Calculated properties

| compound | space group | method | result |
|---|---|---|---|
| BaPdPu2S4 | Cmcm | r2SCAN | mean Bader effective charge Q_B of Ba 1.47 e; mean Bader effective charge Q_B of Pd -0.10 e; mean Bader effective charge Q_B of Pu 1.76 e; mean Bader effective charge Q_B of S -1.22 e |
| Cs2RbNpO5 | Immm | r²SCAN shifted to the HSE06 gap+SOC | long-wavelength index of refraction 1.86; optical dielectric constant 3.47; optical constant n at 589 nm 1.92; zero-frequency electronic birefringence Δn(0) 0.031; birefringence at 589 nm 0.034; optical absorption edge at 1 μm⁻¹ (direct transitions only) 2.84 eV |